thallium silver mercury chloride (Tl2AgHgCl6) (C2/m, no. 12) by r²SCAN+rVV10 => calculated band gap 0.37 eV